Na2PtI6 in R-3, +3% uniaxial strain along [11-20] by PET-OMat-S+D3(BJ) (machine-learned potential) => atomic volume 33.6 Å³ per atom